Calculations on rhombohedral Li₃CaVN₃ [R3̄] with DFT-r2SCAN yield an effective mass of electrons in the (001) plane of 6.0 m₀ and an electron effective mass along c of 3.4 m₀.
Calculations on tetragonal RhPtAu₂ [P4mm] with DFT-r2SCAN yield an average Rh Bader charge of 0.23 e, an average Pt Bader charge of -0.13 e and an average Au Bader charge of -0.05 e.
Calculations on tetragonal Ga₂PoSe₂ [I4₁md] with r2SCAN+rVV10 yield an effective mass of electrons in the (001) plane of 0.34 m₀ and an electron effective mass along c of 0.38 m₀.
Calculations on monoclinic Mg₂Pt₂Al₃ [C2/m] with DFT-r2SCAN yield a mean atoms-in-molecules (AIM) basin volume for Mg of 6.2 Å³, a mean atoms-in-molecules (AIM) basin volume for Pt of 38.1 Å³ and a mean atoms-in-molecules (AIM) basin volume for Al of 10.4 Å³.
With DFT-r2SCAN, we obtain for rhombohedral RaAl₂O(BO₃)₂ [R32] an average Ra Bader charge of 1.71 e, an average Al Bader charge of 2.59 e, an average B Bader charge of 2.43 e and an average O Bader charge of -1.68 e.
With r2SCAN+rVV10, we obtain for triclinic K₂NpPuBr₈ [P1̄] a calculated VBM–CBM gap of 0.76 eV.
With DFT-r2SCAN, we obtain for tetragonal Pd₄Pt₅Cu [P4/mmm] an interband ε2 at 3 eV of 11 and an interband ε2 at 5 eV of 4.3.
Calculations on PtAuZn2 [I4/mmm] with DFT-r2SCAN yield an unscreened plasma energy of the conduction electrons of 7.78 eV, a smallest principal value of unscreened ħω_p of 6.93 eV, a lowest-energy plasmon of 15.09 eV, a Q_LSP (−ε′/ε″) at 633 nm of 1.1, an opaque-surface solar absorptance α_sol of 30 % and a luminous transmittance of a 10 nm thick film of 44 %.
Calculations on BaAg2GeSe3S [P1] with DFT-HSE06 yield a calculated Eg^dir of 1.13 eV and a calculated band gap with SOC of 1.13 eV.
With DFT-r2SCAN, we obtain for tetragonal Ba₃LaO₄ [I4/mmm] a C11 of 149 GPa, a C12 of 56.4 GPa, a C13 of 55.3 GPa, a C33 of 143 GPa, a C44 of 38.1 GPa and a C66 of 36.3 GPa.
With r2SCAN+U+rVV10 shifted to the HSE06 gap, we obtain for monoclinic Tl₂VBr₆ [C2/m] a refractive index at 4° from [001] at a wavelength of 589 nm of 2.33, a refractive index at 589 nm nearly normal to the bc plane of 2.43 and a refractive index nb at 589 nm of 2.48.
With r2SCAN+U, we obtain for trigonal TlUV₂O₈ [P3̄m1] a V/N of 18.6 Å³ per atom.